Simulation summary

diamond-cubic Ge in Fd-3m, interstitial H, in the lowest form on its migration path by DFT (PBEsol) (remark: the same calculation in r2SCAN missed its lab check) → Ω_rel for q = +1 with E_F at the valence-band maximum 13.0 Å³, trace of the relaxation volume tensor for q = +1, E_F at the CBM 20.1 Å³
amorphous Al2O3 with 7.2 OH per nm², reaction O-H* + Ru(EtCp)2 → O-Ru(EtCp)* + EtCpH (Ru(EtCp)2 = bis(ethylcyclopentadienyl)ruthenium) at a full inhibitor layer of butylphosphonic acid (bound by BuPO3H2 + OH* → PC4H10O3* + H2O; 5.4 per nm²), less one molecule per cell,, 1.11 nm² cell, gas at 10 Pa by transition-state theory on r2SCAN+rVV10 (remark: not checked against measurements; a structure isn't fully relaxed; from a constrained structure, not a true saddle; one patch of a glass that a learned potential made; the reference layer relaxed to a lower form; the slab has a lower form; with estimated vibrations) → log10(A / s⁻¹) for the reaction from the adsorbed state at 250 °C 11.9, log10 of the first-order rate constant for reaction of the adsorbed species, in s⁻¹, at 250 °C -46.6
reduced-density amorphous InGaZnO₄ (ρ = 5.24 g cm⁻³), Zn atom (with a share of the trapped electrons; neighbours O at 2.02, 2.03 and 2.07 Å; nearest metal Ga at 2.63 Å; 1.59 Å from the defect) at an O vacancy holding one H (charge -1; as H on metal; the missing O was bonded to 1 Ga and 2 Zn; nearest metals Zn at 1.3 Å, Zn at 1.6 Å, Ga at 1.7 Å, In at 3.1 Å and Zn at 3.5 Å) by DFT (r2SCAN) (remark: a learned potential made the glass; metals trap two of the electrons, and in HSE06 such forms are almost never as stable as charge +1) → sphere-projected s population difference for the same atom (defective minus defect-free) 0.05
non-crystalline SiO₂ with 4.1 surface OH groups per square nanometer, reaction O-H* + MoF6 → O-MoF5* + HF at a full inhibitor layer of bis(dimethylamino)dimethylsilane (bound by SiMe2(NMe2)2 + H* → SiC4H12N* + C2H7N; 2.1 per nm²), 1.45 nm² surface unit cell, gas-phase pressure of 10 Pa by transition-state theory on HSE06-D3(BJ)//r2SCAN+rVV10 (remark: not checked against measurements; its electronic state is in doubt; one patch of a glass that a learned potential made; the slab has a lower form; with estimated vibrations) → log₁₀ of the net reaction rate per surface site (s⁻¹) at 250 °C, side reactions ignored -10.7, log₁₀ of the net reaction rate per surface site (s⁻¹) at 400 °C, side reactions ignored -8.5, log₁₀ of the net reaction rate per surface site (s⁻¹) at 550 °C, side reactions ignored -7.0
Si(100)(2×1) with H–Si–Si–H dimers after replacement of H by Cl to a coverage of 3.4 × 10¹⁴ atoms/cm², recoil ejection of Cl from the surface, 5.028 eV Cl recoil perpendicular to and away from the surface, outermost site, 1 Cl–Si surface bond, cell area 1.18 nm², 0 K, one run by r2SCAN molecular dynamics → normal kinetic energy of the Cl atom at 10.18 fs 4.07 eV, normal kinetic energy of the Cl atom at 22.56 fs 2.73 eV, normal kinetic energy of the Cl atom at 37.96 fs 1.64 eV, normal kinetic energy of the Cl atom at 55.56 fs 0.97 eV, normal kinetic energy of the Cl atom at 79.76 fs 0.61 eV
4H-SiC in P63mc, Nb on Si's site, 4H polytype, quasi-cubic (k) Si site, charge +1, no free-carrier scattering, averaged over directions by HSE06 (partly with r2SCAN force constants) + T-matrix and Boltzmann transport (remark: the same calculation in r2SCAN missed its lab check on dopants that give free carriers; the defect's scattering is probably a little low; rough, as it's largely extrapolated to long waves; from a small supercell, whose images affect the defect strongly) → lattice thermal conductivity at room temperature for a defect concentration of 1 × 10²¹ cm⁻³ 65.1 W/mK
MgO, Co-for-Mg substitution, net charge +1 e by DFT (PBEsol) → direction-independent on-site spring constant k of cobalt 23.9 eV/Å²
ferroelectric orthorhombic HfO₂, C–vacancy pair moving on the O sublattice, path: the lowest for long-range travel along one line, charge -2 by DFT (r2SCAN) (remark: not checked against measurements) → barrier height for migration 3.04 eV
polar orthorhombic (Pca21) ZrO₂ with Yb on 6.25% of the cation sites and compensating vacancies on 1.56% of the O sites, zero stress, one Zr₃₀Yb₂O₆₃ SQS supercell, coherent switching, oxygen moving across the cation planes, Pbcm pathway by DFT (PBEsol) (remark: not checked against measurements) → polarization reversal barrier 138.6 meV per formula unit, energy of the polarization-reversed state with respect to the starting state, for a fixed dopant arrangement 2.0 meV per formula unit, ½ΔP on switching, c-axis component 66.3 μC/cm2
the sublimation 1/2 Zn2(C6H19N4Si)2(Et)2(s) → ZnC8H24N4Si(g) (C6H19N4Si has SMILES CN(C)[Si]([NH-])(N(C)C)N(C)C), molecular crystal, space group P21/c, 2 formula units per primitive cell by rev-vdW-DF2 (remark: this method missed its lab check on differences between like compounds; this functional's sublimation energies depend on the pseudopotentials) → sublimation energy at 0 K without ZPE 140.0 kJ mol⁻¹, molar enthalpy of sublimation at T = 298 K, taken as the electronic sublimation energy minus 2RT 135.1 kJ mol⁻¹
AlN in #186, PKA on the N sublattice, wurtzite (B4), 4-fold coordinated by Al, 192-atom box at 0 K, initial momentum tilted about 3° from [000-1] and 3° from the bond vector toward a neighbor, with the Al atom 1.9 Å ahead lying 0.1 Å off the recoil axis by r2SCAN molecular dynamics (remark: not checked against measurements; from the kinematics of one head-on collision with a free atom) → threshold Xe ion energy for any lasting displacement damage 321 eV, minimum incident electron energy to transfer the threshold displacement energy (any surviving defect) 485 keV
gas-phase dissociative ionization e⁻ + RuCpEt(CO)2 → RuCpEt(CO) + CO⁺ + 2 e⁻ by r2SCAN-D4//ωB97X-D3(BJ) (remark: not checked against measurements) → thermodynamic threshold energy at 0 K 15.62 eV